First-principles data

At the r²SCAN level, a (100)-oriented film of Ta₆Ru₅Rh (~12 Å thick ({110} of the parent tetragonal lattice), outermost Ru replaced by Fe) (remark: doubtful) shows a workfunction of 4.33 eV.